DFT results

Rh2LaP2 (P4/nmm, No. 129), r2SCAN structure
functional: r2SCAN with spin–orbit coupling + Boltzmann transport with a constant mean free path
remark: not checked against measurements
[ρ(B) − ρ(0)]/ρ(0) (orbital, B ⊥ J, mean of three axes, Bλ = 100 T nm): 1.5 %
[ρ(B) − ρ(0)]/ρ(0) (orbital, B ⊥ J, mean of three axes, Bλ = 1000 T nm): 44 %
orbital Δρ_∥/ρ_0 averaged over three axes at Bℓ = 100 T·nm: 0.62 %
orbital Δρ_∥/ρ_0 averaged over three axes at Bℓ = 1000 T·nm: 11 %

L10 HgPt, r2SCAN structure
functional: HSE06 + Boltzmann transport with a constant mean free path
remark: not checked against measurements
[ρ(B) − ρ(0)]/ρ(0) (orbital, B ⊥ J, mean of three axes, Bλ = 100 T nm): 0.41 %
[ρ(B) − ρ(0)]/ρ(0) (orbital, B ⊥ J, mean of three axes, Bλ = 1000 T nm): 15 %
orbital Δρ_∥/ρ_0 averaged over three axes at Bℓ = 100 T·nm: 0.096 %
orbital Δρ_∥/ρ_0 averaged over three axes at Bℓ = 1000 T·nm: 1.8 %